Simulation summary

With HSE06-D3(BJ)//r2SCAN+rVV10, we obtain for the reaction O-Zr(NMe2)3* + H2O → O-Zr(NMe2)2(OH)* + HNMe2 (co-reactant's ligand exchange; following O-H* + Zr(NMe2)4 → O-Zr(NMe2)3* + HNMe2; the grafted Zr is bonded to one O and one OH of the surface) on hydroxylated (101) surface of α-cristobalite SiO2, 4.9 OH nm⁻², all single silanols (cell cross-section 1.63 nm² parallel to the surface) (remark: not checked against measurements; includes a rearrangement after desorption; other bonds change too; the starting surface has a lower form) an energy of desorption of the gaseous product of 0.01 eV.
Calculations on H2 on acac-precovered Rh(111) (2.5 acac/nm²) (1.57 nm² cell, acac: acetylacetonate) with r2SCAN+rVV10//rev-vdW-DF2 (remark: the same calculation in rev-vdW-DF2 missed its lab check on clean surfaces; it may split as it lands; the slab's lower magnetic state isn't used; the clean surface's cell may differ in width) yield an E_ads − E_ads(clean surface), positive if weaker of 0.13 eV.
Calculations on the reaction 1/4 Ni2Si(s) + SiHCl3(g) → 1/2 NiSi(s) + 3/4 SiCl4(g) + 1/2 H2(g) with RPBE//rev-vdW-DF2 (remark: not checked against measurements) yield a reaction energy (electronic) of 0.00 eV, a reaction free energy at 200 °C with each gas at 1 bar of -0.07 eV, a reaction free energy at 300 °C with each gas at 1 bar of -0.07 eV and a reaction free energy at 400 °C with each gas at 1 bar of -0.08 eV.
With r2SCAN+rVV10//rev-vdW-DF2, we obtain for CH3CCH3 adsorbed on W(110) (remark: the same calculation in rev-vdW-DF2 missed its lab check) an energy of formation from CH4(g) and H2(g) of 1.48 eV.
Calculations on the post-reaction complex for the gas-phase ligand metathesis NbF5 + TiCl4 → NbClF4 + TiCl3F (S = 0) with r2SCAN-D4//ωB97X-D3(BJ) (remark: not checked against measurements) yield a 298 K enthalpy referenced to the isolated reactants of -44.1 kJ/mol.
With B2GP-PLYP-D3(BJ)//ωB97X-D3(BJ), we obtain for the gas-phase dissociative ionization e⁻ + HfCp2(OMe) → HfCp2⁺ + OCH3 + 2 e⁻ (remark: not checked against measurements) a thermodynamic threshold (T = 0 K) of 10.44 eV.
Calculations on the gas-phase reaction VBr2 → VBr + Br with r2SCAN-D4//PBE0-D3(BJ) yield a DH_298 (bond dissociation enthalpy) of 395.9 kJ/mol.
Calculations on the surface dissociation step AlH2* + * → AlH* + H* on Al/Co-terminated CoAl(110) with harmonic transition-state theory on optB88-vdW//rev-vdW-DF2 (remark: the same calculation in rev-vdW-DF2 missed its lab check on barriers) yield a log10 of the reverse reaction rate per site in s⁻¹ at unit coverages and 300 °C of 12.1.
Calculations on gaseous SnMe2(OMe)2⁺ (doublet, cation of: dimethoxodimethyltin) with ωB97X-D3(BJ) yield a Hirshfeld charge q(Sn) of 0.75 e, a stockholder (Hirshfeld) charge on each methyl ligand of 0.05 e, a lowest charge on any coordinated methoxy group from Hirshfeld population analysis of -0.16 e, a most positive Hirshfeld fragment charge of a methoxo (OCH₃) ligand of 0.32 e, an integrated spin density on the Sn atom (Hirshfeld partitioning) of 0.01 and a Hirshfeld N_α − N_β for each methyl ligand of 0.01.
With rev-vdW-DF2, we obtain for the reaction Al(CH3)3* → Al(CH3)2* + CH3* on Al-terminated θ-CuAl2(001) precovered with 8.2 Cl per nm² (1.46 nm² cell) (remark: this method missed its lab check on clean surfaces' barriers; the surface itself rearranges; the layer rearranges into a higher form than its reference, and a lower one may exist; any barrier to entering the layer is left out) an apparent activation energy relative to the gas-phase reactant of 0.01 eV.
Calculations on ZnO (space group P6_3mc) doped with 5.9×10²⁰ cm⁻³ of Si replacing 1.39% of the Zn atoms (neutral dopants in a periodic supercell, undoped r2SCAN lattice parameters, without SOC) with TASK on r2SCAN geometries (remark: not checked against measurements) yield an E_F − E_CBM of the pure host at equal electron concentration with a homogeneous compensating background charge of 1.149 eV.
With rev-vdW-DF2, we obtain for Ta(N(CH3)2)4 adsorbed on Si-terminated TaSi2(10-12) (remark: this method missed its lab check) a formation energy relative to Ta(s), CH4(g), NH3(g) and H2(g) of 4.87 eV.